Computed values

When SrCa4CdSe6 (C2/m) is calculated with r²SCAN, the lowest optical-branch frequency at the BZ center (negative for an imaginary mode) is 54.23 cm⁻¹, the average ε_∞ is 5.505 and the static refractive index n(0) averaged over directions is 2.346. We ran GGA-PBEsol on HfSn2 (No. 63) and found that its lowest optical-branch frequency at the BZ center (negative for an imaginary mode) is 60.54 cm⁻¹.